m-hafnium oxide, Cd dopant on a Hf site, charge -1, spin 1/2, about C1 symmetry, nucleus: Hf with 7 O at 2.04 to 2.25 Å, 2.13 Å from the atom with the most spin; DD-PBE0 on HSE06 geometries (remark: this charge is never the stable one); Voronoi atomic spin population ρ: -0.008 electrons
4H-SiC (P63mc), B on Si's site next to C on Si's site, 4H polytype, charge 0, spin 1/2, on the quasi-cubic site of Si and the quasi-cubic site of Si, about C1 symmetry, nucleus: Si with 4 C at 1.87 to 1.90 Å, 1.9 Å from the atom with the most spin; r2SCAN on HSE06 geometries; Voronoi atomic spin population ρ: 0.003 electrons
HfSiO4 (I41/amd), P on Si's site next to P on Si's site, charge +1, spin 1/2, about C1 symmetry, nucleus: P with 4 O at 1.54 Å, part of the defect, 3.47 Å from the atom with the most spin; HSE06 (remark: this charge is never the stable one); Voronoi atomic spin population ρ: 0.002 electrons
HZO (Pc, #7), O interstitial adjacent to a Ta dopant on a Hf site, polar orthorhombic phase, Hf and Zr in alternate (001) planes, charge -2, spin 1/2, about C1 symmetry, nucleus: Hf with 8 O at 2.10 to 2.59 Å, 3.32 Å from the atom with the most spin; HSE06; Voronoi atomic spin population ρ: 0.022 electrons; atomic d spin population ρd (PAW sphere): 0.016 electrons
c-silicon, Sn at a substitutional site adjacent to Au at a substitutional site, charge 0, spin 1/2, about Cs symmetry, nucleus: Sn with 3 Si at 2.54 to 2.55 Å and 1 Au at 2.67 Å, part of the defect, 3.83 Å from the atom with the most spin; DD-PBE0 on HSE06 geometries; Voronoi atomic spin population ρ: 0.007 electrons
alpha-gallium nitride, S dopant on a N site adjacent to a Fe dopant on a Ga site, charge +1, spin 5/2, about C3v symmetry, nucleus: Fe with 3 N at 1.93 Å and 1 S at 2.29 Å, part of the defect and with the most spin; DD-PBE0 on HSE06 geometries; Voronoi atomic spin population ρ: 4.001 electrons